Q: What does r2SCAN give for Ta16CuGa7C4 [R3m]?
A: The B<sub>0</sub> is 229 GPa.